Computed values

LiFeWO4Cl (P21/m)
functional: DFT-HSE06
calculated least direct gap: 3.44 eV
calculated band gap with spin-orbit coupling: 3.42 eV

Zn2P3Cl (C2/c)
functional: r²SCAN + SOC
valence spin splitting: 0.00 meV
valence spin splitting coefficient α: 0.00 eV Å
conduction spin splitting: 0.00 meV
conduction spin splitting coefficient α: 0.00 eV Å

GdRuCu (Imma)
functional: DFT-r2SCAN
absorption of a small sphere in water (400 to 700 nm): 13 μm²/μm³
absorption of a small sphere in water (700 to 1350 nm): 3.9 μm²/μm³

SbH (antimony monohydride) (C2/m)
functional: r²SCAN+rVV10
quadrupole coupling size (H): 0.222 MHz
highest NQR line (H): 0.167 MHz

CeCl2F2 (Cmmm)
functional: r²SCAN+rVV10 shifted to the HSE06 gap
calculated onset above band gap: 0.15 eV
onset of direct absorption at 10 per μm: 2.57 eV
direct absorption at 589 nm: 0.00 per μm
efficiency of an ideal solar cell 0.5 μm thick by direct absorption: 15.3 %

CaCu4Al (Cmmm)
functional: DFT-r2SCAN
shear modulus: 44.2 GPa
Young's modulus: 115 GPa
Poisson ratio: 0.30
density: 5.78 g/cm³
hydrostatic bulk modulus: 96.6 GPa
universal anisotropy index: 0.12

Rb2Ti(PO4)2 (P-3)
functional: DFT-r2SCAN
distance to the next valence band: 0.00 eV

La4CoZn (F-43m)
functional: DFT-r2SCAN
absorption of a small sphere in water (400 to 700 nm): 15 μm²/μm³
absorption of a small sphere in water (700 to 1350 nm): 3.3 μm²/μm³